{"formula": "TiN(001)/m-HfO2(010)/TiN(001) stack", "case": "Ti atom (bonded to 5 N at 1.99 to 2.14 Å and 1 F at 2.16 Å; bonded to the added F; in the electrode's outer plane) at interstitial F (2.0 Å into the monoclinic HfO2(010) from the electrode's outer plane) in a stack", "xc": "r2SCAN ΔSCF", "remark": "atoms' shifts narrowly missed their lab check; one small model of the interface; the stack has a lower, rebuilt form; includes a wider rearrangement of the stack; atoms move off their sites", "Ti 2p chemical shift relative to the same atom in the absence of the defect [eV]": -0.07}
{"formula": "TiN(001)/m-ZrO2(010)/TiN(001) (+5.5 O/nm²)", "case": "Ti atom (bonded to 3 O at 1.78 to 2.32 Å and 2 N at 1.94 to 2.05 Å; 1.7 Å from the defect's centre; 0.8 Å outside the electrode's outer plane) at a Ti vacancy (in the electrode's outer plane) in a stack", "xc": "LAK ΔSCF on r2SCAN geometries", "remark": "atoms' shifts narrowly missed their lab check; one small model of the interface; includes a wider rearrangement of the stack; atoms move off their sites", "Ti 2p chemical shift relative to the same atom in the absence of the defect [eV]": 0.50}